Simulation summary

HSE06 on r2SCAN+rVV10 geometries run on slab model of the orthorhombic Pbcn Hf0.5Zr0.5O2 (101) surface (free-standing, 8 cation layers), indexed with a = 4.9 Å, b = 5.7 Å, c = 5.2 Å, alternating Hf/Zr layers, no adsorbates (remark: not checked against measurements; it may have no barrier to the lower form; only metastable) finished: vacuum-level difference ΔE_vac between the two sides (absolute value) = 0.06 eV
r2SCAN+rVV10 run on isolated slab with 8 metal-atom layers built from bulk P42/nmc HfO2 in the (112) orientation, planes indexed using lattice constants 3.6, 3.6, 5.2 Å, after adsorption of 1 H2O on each face of the 36 Å² cell (remark: not checked against measurements; it may have no barrier to the lower form; sensitive to the arrangement of H; only metastable) finished: vacuum-level difference ΔE_vac between the two sides (absolute value) = 0.01 eV